Simulation summary

clean tungsten (110) surface, reaction Hf(NMe2)4 → Hf(NMe2)3* + NMe2* (Hf(NMe2)4 = tetrakis(dimethylamido)hafnium) at a full inhibitor layer of acetone (bound by acetone → C3H5O* + ½ H2; 4.7 per nm²), less one molecule per cell,, lateral cell area 1.48 nm², under 10 Pa of gas by transition-state theory on rev-vdW-DF2//r2SCAN+rVV10 (remark: not checked against measurements; from a constrained structure, not a true saddle; the product can fall back, so it assumes a further step that takes 1 s; with estimated vibrations) → log10 of the net rate per site in s⁻¹, ignoring competing reactions (150 °C) -16.3, log10 of the net rate per site in s⁻¹, ignoring competing reactions (250 °C) -16.9, log10 of the net rate per site in s⁻¹, ignoring competing reactions (350 °C) -17.4
dried amorphous SiO2, with strained, exposed Si and 1.4 free OH per nm², reaction Ru(EtCp)2 → RuC14H17* + H* (Ru(EtCp)2 = bis(ethylcyclopentadienyl)ruthenium) at a full inhibitor layer of aniline (bound by aniline → C6H6N* + H*; 1.4 per nm²), less one molecule per cell,, 1.45 nm² cell, gas at 10 Pa by transition-state theory on rev-vdW-DF2//r2SCAN+rVV10 (remark: not checked against measurements; an unconfirmed saddle; crowded by its periodic images; one patch of a glass that a learned potential made; the slab has a lower form; with estimated vibrations) → Arrhenius activation energy of the reaction from the adsorbed state (250 °C) 0.67 eV, log10 of the rate constant of the reaction from the adsorbed state in s⁻¹ (250 °C) 4.6
bare Ru(0001) versus 4H-SiC(0001), with one OH on each top Si atom, initial uptake of tricarbonyl(2,3-dimethylbutadiene)ruthenium with no inhibitor, precursor pressure of 10 Pa by transition-state theory on rev-vdW-DF2//r2SCAN+rVV10 (no better than guessing on published processes) (remark: this method missed its lab check on sticking probabilities; first steps on ideal surfaces, not a film's selectivity; this approach missed its lab check on selectivity; uptake on Ru(0001) may be too high; uptake on hydroxylated SiC is rough) → log10 of the uptake rate on Ru(0001) over that on hydroxylated SiC (150 °C) 26.6, log10 of the uptake rate on Ru(0001) over that on hydroxylated SiC (250 °C) 22.9, log10 of the uptake rate on Ru(0001) over that on hydroxylated SiC (350 °C) 20.3
clean platinum (111) surface, reaction Hf(NMe2)4 → C8H23HfN4* + H* (by C-H scission; Hf(NMe2)4 = tetrakis(dimethylamido)hafnium) at a full inhibitor layer of pyridine (bound by pyridine → C5H4N* + ½ H2; 4.2 per nm²), less one molecule per cell,, in-plane cell area 1.67 nm² by r2SCAN+rVV10 → reacting C-H distance at the transition state 1.60 Å, reacting H-Pt distance at the transition state 1.66 Å, reacting C-Pt distance at the transition state 2.51 Å
clean copper (110) surface, reaction Ru(EtCp)2 → Ru(EtCp)* + EtCp* (Ru(EtCp)2 = bis(ethylcyclopentadienyl)ruthenium), in-plane cell area 1.08 nm² by optB88-vdW//r2SCAN+rVV10 (remark: not checked against measurements) → reaction energy (from the separated reactants to the adsorbed products) -1.73 eV
F/NH-terminated amorphous Si3N4 (4.3 F nm⁻², 4.3 NH nm⁻²), reaction Mo(PhEt)2 → Mo(PhEt)* + PhEt (Mo(PhEt)2 = bis(ethylbenzene)molybdenum), in-plane cell area 1.16 nm² by ωB97M-V//r2SCAN+rVV10 (remark: not checked against measurements; a structure isn't fully relaxed; its edge-sharing tetrahedra may be unusually reactive; one patch of a glass that a learned potential made; the slab has a lower form) → reaction energy (from the separated reactants to the separated products) 1.13 eV
non-crystalline HfO2 with 6.7 surface OH groups per square nanometer, reaction [C4H9S]* + GaMe3 → Me* + [C4H9S]GaMe2 (GaMe3 = trimethylgallium) at a full inhibitor layer of butanethiol (bound by BuSH + OH* → C4H9S* + H2O; 3.3 per nm²), lateral cell area 1.19 nm², under 10 Pa of gas by transition-state theory on rev-vdW-DF2//r2SCAN+rVV10 (remark: not checked against measurements; from a constrained structure, not a true saddle; one patch of a glass that a learned potential made; the products lie above the transition state; with estimated vibrations) → log10 of the rate constant of the reaction from the adsorbed state in s⁻¹ (250 °C) 1.2
clean (100)-oriented TiN surface, reaction Mo(CO)6 → Mo(CO)5* + CO* at a full inhibitor layer of methanethiol (bound by MeSH → CH3S* + ½ H2; 6.2 per nm²), lateral cell area 1.78 nm², under 10 Pa of gas by transition-state theory on optB88-vdW//r2SCAN+rVV10 (remark: not checked against measurements; from a constrained structure, not a true saddle; with estimated vibrations) → log10 of the rate constant of the reaction from the adsorbed state in s⁻¹ (250 °C) -21.5